Q: What does PBEsol give for the band of the Si-Si stretch of SiH bonded to two Cl and Si (mixed with the motion of the slab's own bonds; symmetric Si-Cl stretch of Cl bonded to Si; one mode per cell) at the reacting site after the step SiH2Cl2(g) → SiHCl2* + H* (at two neighbouring top atoms (bare Si and bare Si)) on Si(111) slab with H atoms on the remaining surface sites (cell area 1.2 nm²) (remark: not checked against measurements; the product may have lower forms; less sure, as it couples to atoms that were held)?
A: The IR intensity per cell from the dynamic dipole normal to the surface is 2.0 km/mol.

Task: estimate the rev-vdW-DF2 result for the band of the Hf-N stretch of N bonded to two C and Hf (mixed with the rock of CH3 bonded to C; skeletal bend at N bonded to two C and Hf; the highest in wavenumber of 3 such; one mode per cell) at the reacting site after the step O-H* + Hf(NEtMe)4 → O-Hf(NEtMe)3* + HNEtMe on α-cristobalite SiO₂(101) surface with 4.9 single silanol groups per nm² (cell area 1.6 nm²) (remark: not checked against measurements; the product may have lower forms).
Answer: IR intensity per cell from the dynamic dipole normal to the surface 1.7 km/mol

Task: estimate the PBEsol result for the band of the symmetric N-H stretch of hydrogen-bonded NH2 bonded to Si (the lower in wavenumber of 2 such; 2 modes per cell) at the reacting site after the step N-MoF5* + N2H4 → N-MoF4(NHNH2)* + HF (earlier: MoF6 binds at N-H and loses F as HF; one surface proton had also moved) on β-Si₃N₄(0001) with surface densities of 6.0 nm⁻² for NH₂ and 6.0 nm⁻² for NH (cell area 1.5 nm²) (remark: not checked against measurements; the product may have lower forms; rough, from few k-points).
Answer: absolute IR intensity A per cell (E ∥ surface, both directions summed) 370 km/mol

Task: estimate the PBEsol result for the band of the antisymmetric C-H stretch of CH3 bonded to Si (6 modes per cell) at the reacting site after the step SiMe3(NMe2) → SiMe3* + NMe2* on bare monoclinic HfO₂ (1̄11) slab (cell area 1.3 nm²) (remark: not checked against measurements; the product may have lower forms; rough, from few k-points).
Answer: absolute IR intensity A per cell (E ∥ surface, both directions summed) 41 km/mol